Simulation summary

We ran r2SCAN+rVV10 on a freestanding (011)-oriented HfO2 thin film 8 cation layers thick, cut from the ferroelectric orthorhombic Pca2_1 phase (c is the polar axis, positive surface N-doped and negative surface F-doped, each on 1 of its O sites per 37 Å² cell) (remark: not checked against measurements) and found that its surface stress component parallel to the 5.22 Å lattice vector (positive = tensile) is -0.43 N/m, its surface stress perpendicular to the 5.22 Å cell edge (tensile positive) is 4.42 N/m and its magnitude of the surface shear stress along the 5.22 Å cell edge is 0.22 N/m.